{"formula": "Mo", "sg": "Im-3m", "case": "step along [0-11] (that of faces tilted towards (100)) on the (211) surface, unreconstructed, one layer high, from the vicinal (833) surface with terraces 9.9 Å wide, for the Mo atom with 10 neighbours within 3.25 Å", "xc": "DFT-PBEsol", "displacement Δz from the ideal bulk site along the outward normal of the vicinal surface [Å]": -0.12, "average relative bond-length change Δd/d_bulk [%]": -1.3, "centre of the occupied d band (εd − EF) [eV]": -2.14}